Calculated properties

According to PBEsol at r²SCAN's lattice, Al on Zr's site next to interstitial H in HfZrO4 in Pc (polar orthorhombic phase, Hf and Zr in alternate (001) planes, charge 0, C1 symmetry) (remark: further local modes may be missing) has a bond length H-O (at the defect) of 0.998 Å and a distance H···O (to the nearest acceptor that the defect's H faces) of 1.792 Å.
According to scalar-relativistic ωB97M-V, an isolated pair of neutral Fe and Sb atoms (lowest electronic state found, classical scattering by the repulsive part of the potential, by centre-of-mass energy) (remark: not checked against measurements) has a momentum-transfer cross section (at 100 eV) of 4.48 Å², a momentum-transfer cross section (at 300 eV) of 2.80 Å², a momentum-transfer cross section (at 1000 eV) of 1.48 Å² and a momentum-transfer cross section (at 3000 eV) of 0.786 Å².
At the r2SCAN meta-GGA level, a Ga atom (bonded to 4 O; 3.30 Å from the defect) (the higher in coupling of 2 such) at an O vacancy (charge 0; the missing O was bonded to 1 Ga and 3 Zn; nearest metals Zn at 1.5 Å, Ga at 1.7 Å, Zn at 1.8 Å, Zn at 2.5 Å and Ga at 3.3 Å) in a-Ga-Zn-O (cation ratio Ga:Zn = 1:1) (remark: such values missed their lab check; a learned potential made the glass; the sign means little, as η is near 1) shows a quadrupole coupling C_Q of ⁷¹Ga of -20.0 MHz and a field-gradient asymmetry η of 0.97.
According to r²SCAN ΔSCF on r²SCAN+rVV10 geometries, a Cl atom (bonded to Mo, and to Ru of the surface) of intact adsorbed MoO2Cl2 on RuAl(110) (clean surface) (1.00 nm⁻² coverage) (remark: not checked against measurements; partly dissociated, with a bond stretched by over 18%; at best metastable, as a reacted form is lower) has a core-level Cl 2p3/2 binding-energy shift (relative to Cl bonded to Mo in gaseous MoO2Cl2, after adding the adsorbate-free surface's work function) of -2.90 eV, an initial-state part of the Cl 2p3/2 shift (relative to Cl bonded to Mo in gaseous MoO2Cl2, after adding the adsorbate-free surface's work function) of -0.20 eV and a final-state (screening) part of the Cl 2p3/2 shift (relative to Cl bonded to Mo in gaseous MoO2Cl2, after adding the adsorbate-free surface's work function) of -2.70 eV.
At the DLPNO-CCSD(T)/CBS//B3LYP-D4 plus ωB97M-V/SMD solvation level, neutral Si–N hydrolysis of Si(NH₂)₃-NH₂ (Si3N4 cluster model) in water (extra explicit H2O: 3, medium: pure water, path: associative, not the lowest found) (remark: this method missed its lab check; ωB97M-V's Si-N barriers are far below those from measured etch rates) shows a Gibbs energy barrier at 25 °C (largest rise from the reactants or any minimum reached first) of 85.7 kJ/mol.
At the ωB97M-V//ωB97X-D3(BJ) level, gaseous Hf(OEt)2⁻ (anion of: diethoxohafnium) shows a ground-state spin multiplicity of 2.
According to PBE0-D3(BJ)/SMD//B3LYP-D4, the aqueous cleavage of the Si-N bond of Si(NH2)3-NHSi(OH)3 (a cluster model of silicon nitride) by HF with H3O⁺ (3 further explicit waters, etchant at 1 mol/L, its parts already together, associative path) (remark: this method missed its lab check; probably overstates the barrier, as another protonated group would leave first; another path, with a much lower barrier, may be taken instead; ωB97M-V's Si-N barriers are far below those from measured etch rates) has a Gibbs energy barrier at 25 °C (largest rise from the reactants or any minimum reached first) of 67.7 kJ/mol and a log10 of the Eyring rate per bond in s⁻¹ (25 °C, 1 mol/L of preassociated etchant) of 0.9.
According to r2SCAN meta-GGA, Ge-site B at a perfect (undissociated) screw dislocation in Ge (germanium) in Fd-3m, cubic (Burgers vector 1/2⟨110⟩, line along ⟨110⟩, core structure: glide set, reconstructed with a double period, one defect per 16.1 Å of line) (remark: this method missed its lab check in Si; the clean dislocation would itself be charged) has a binding energy to the dislocation (positive if they attract, charge -1) of 0.07 eV.
According to r2SCAN meta-GGA, the Σ57 (227)[1-10] symmetric tilt grain boundary in CsCl-type NiAl has a shortest Al-Al distance of 2.57 Å, a shortest Al-Ni distance of 2.28 Å and a shortest Ni-Ni distance of 2.42 Å.
At the RPBE level, a single Mo adatom on Co(0001) with Zr in a quarter of its top layer (remark: not checked against measurements; functionals disagree on its spin; the added element's arrangement is assumed) shows a barrier for exchange with a surface atom of 1.387 eV.
According to r²SCAN+rVV10, Si(OEt)4 adsorbed on bare W(110) (coverage 0.88 per nm², reacted: split into SiC6H15O3 (on W) and C2H5O (on W), 1 Si-O bond opened) (remark: this method missed its lab check; other products may be lower) has a reactive adsorption energy from the gas (negative if exothermic) of -3.04 eV.
At the PBEsol on r²SCAN geometries level, an extra K atom in organosilicate glass (SiCOH) with one methyl group to each Si (q = +1, cell-to-cell mean) (remark: not checked against measurements; the glass is a bond-switching model) shows a barrier to migrate 10 Å from its lowest site of 0.55 eV.